{"compound": "R-3m BaNiF6(11-20) on Imm2 SrSi6N8(100)", "method": "r2SCAN+rVV10 with HSE06 band edges", "valence band offset of BaNiF6 with respect to SrSi6N8 [eV]": -2.08, "conduction band offset of BaNiF6 with respect to SrSi6N8 [eV]": -2.54}
{"compound": "orthorhombic TiGe2(111)/hexagonal Tc(0001)", "method": "r2SCAN+rVV10", "separation work [J/m^2]": 3.37, "minimum interfacial distance [Å]": 2.40, "work function of TiGe2 minus that of Tc [eV]": -0.278}
{"compound": "trirutile Bi2MgO6(110)/fluorite CaF2(110) heterojunction", "method": "r2SCAN+rVV10 with HSE06 band edges", "valence band offset of Bi2MgO6 with respect to CaF2 [eV]": 1.91, "conduction band offset of Bi2MgO6 with respect to CaF2 [eV]": -6.51}
{"compound": "HfSeS on WSeS", "method": "HSE06 with r2SCAN's spin-orbit shift", "calculated energy gap of WSeS [eV]": 1.90, "calculated energy gap of HfSeS [eV]": 1.41}